First-principles data

Formula & Space group & System & Method & Result \\
\hline
Y15Ag16ScSe32 & P1, #1 & - & HSE06 hybrid DFT & volume 25 Å3/atom \\
ordered In0.75Al0.25Sb(100) surface & P-43m, #215 & - & the study of adsorption in HSE06+D4 (starting from r2SCAN+rVV10's structures) & E_ads(O) from HSE06+D4 0.24 eV \\
Li2Cd2W2O9 & P-3c1, #165 & - & HSE06 hybrid DFT & volume 13 Å3/atom \\
MnV2O5 & Cmcm, #63 & element: O, face: (0 1 0) & r2SCAN+U & surface V_O formation energy 3.41 eV \\